compound, space group, functional, shear modulus (Hill average) [GPa], Young's modulus (Hill average) [GPa], elastic constant C11 [GPa], elastic constant C12 [GPa], elastic constant C44 [GPa], Poisson's ratio (Hill average)
PbTe2, "Pa-3, #205", PBEsol, 4.29, 12.34, 43.38, 28.66, 2.94, 0.439